ωB97X-D3(BJ) predicts that the gas-phase ligand exchange ZnCl2 + Al(N(CH3)2)3 → Zn(N(CH3)2)Cl + Al(N(CH3)2)2Cl has a reacting Zn-Cl bond length in reactant 1 of 2.08 Å, a MBO(Zn–Cl) for the reacting bond in the first reactant of 1.10, a Hirshfeld partial charge on the Zn atom of the first reactant of 0.56 e, a reacting Al-N bond distance in reactant 2 of 1.78 Å, an Al–N Mayer bond order in the second reactant (reacting bond) of 1.11 and a Hirshfeld charge on Al in the second reactant of 0.58 e.
ωB97X-D3(BJ) gives the Sn(C$_2$H$_5$)Cl$_3$ + Zn(C$_2$H$_5$)$_2$ → Sn(C$_2$H$_5$)$_2$Cl$_2$ + Zn(C$_2$H$_5$)Cl ligand-exchange transition state in the gas phase (singlet reaction channel) a forming Zn–Cl bond length of 2.80 Å and a Mayer bond order of the forming Zn-Cl bond of 0.17.
ωB97X-D3(BJ) gives the precursor complex for gas-phase protolysis, ZnCl₂ + (CH₃)₂NNH₂ → Zn(CH₃N(CH₃)NH)Cl + HCl (in the singlet electronic state) a scissile Zn–Cl bond distance of 2.16 Å, a bond order (Mayer) of the Zn–Cl bond broken on going from reactants to products of 0.96, a scissile H–N bond distance of 1.02 Å, a bond order (Mayer) of the H–N bond broken on going from reactants to products of 0.97, a Zn–N distance (bond formed in the reaction) of 2.11 Å and a Mayer bond order of the new Zn–N bond made by the reaction of 0.43.
ωB97X-D3(BJ) gives the SiHCl(CH$_2$CH$_3$)$_2$ + Zn(C$_2$H$_5$)$_2$ → SiH(CH$_2$CH$_3$)$_3$ + Zn(C$_2$H$_5$)Cl ligand-exchange transition state in the gas phase (singlet reaction channel) a forming Zn–Cl bond length of 2.46 Å and a Mayer bond order of the forming Zn-Cl bond of 0.39.